formula & space group & case & theory & remark & result \\
\hline
a-Al$_{2}$O$_{3}$/a-In$_{3}$GaZn$_{2}$O$_{8}$ stack & - & added F atom (bonded to 2 Al at 1.80 to 1.97 Å with an angle of 103°; 5.1 Å into the amorphous Al2O3 from the interface) at an O vacancy with added F (charge +1; 5.1 Å into the amorphous Al2O3 from the interface) in a stack & HSE & one small model of the interface & intrinsic-atomic-orbital (IAO) charge of F (ground state) -0.47 e \\
OsAl & Pm$\bar{3}$m & iridium diffusion via vacancies, substitutional on the Al site, paired with an Al vacancy, chemical potentials limited by the elemental phases or spontaneous vacancy formation, competing compounds neglected & r²SCAN & this method missed its lab check; an upper bound; diffusion in real samples may be far faster & activation energy of diffusion with equilibrium vacancies (Os-rich) 5.95 eV; activation energy of diffusion with equilibrium vacancies (Al-rich) 6.83 eV \\
Si & - & lithium at an interstitial site neighboring gold on a lattice site, most stable configuration of each charge state & DD-r²SCAN & the spin is unsure & relaxation volume (charge 0) 8.8 Å³; slope of the formation energy with tensile biaxial strain in the (001) plane (charge 0) -69 meV/%; slope of the formation energy with tensile strain under uniaxial stress along [110] (charge 0, minimum over orientations) -61 meV/%; slope of the formation energy with tensile strain under uniaxial stress along [110] (charge 0, maximum over orientations) -3 meV/% \\
clean bixbyite Y$_{2}$O$_{3}$(111) surface & - & etch step *YCl + HCl(g) → *YCl-Cl + H (on 1 O) (HCl splitting its H-Cl bond; once the site has reacted with 1 HCl), simulation box with 1.94 nm² in-plane area & r²SCAN+rVV10 & charges from the smooth valence density & total Bader charge of the atoms that came from the gas (with the products adsorbed) -0.12 e \\